First-principles data

| crystal | space group | system | theory | volume [Å³ per atom] |
|---|---|---|---|---|
| Pd3Si4 | C2/m | +3% biaxial strain in the (100) plane | PBEsol | 16 |